Computed values

Formula, Space group, Functional, Result, measured
orthorhombic potassium calcium fluoride, #62, HSE, computed lowest direct bandgap 8.99 eV; computed band gap with SOC 8.97 eV, band gap 10.86 eV
NaMg4V3O12, #122, HSE, computed lowest direct bandgap 5.04 eV; computed band gap with SOC 4.95 eV, -
Ra2AcBiO6, #148, HSE, computed lowest direct bandgap 3.85 eV; computed band gap with SOC 3.12 eV; computed smallest direct gap including spin–orbit coupling (SOC) 3.89 eV, -
CaAuScTe3, #11, HSE, computed lowest direct bandgap 0.63 eV; computed band gap with SOC 0.41 eV; computed smallest direct gap including spin–orbit coupling (SOC) 0.51 eV, -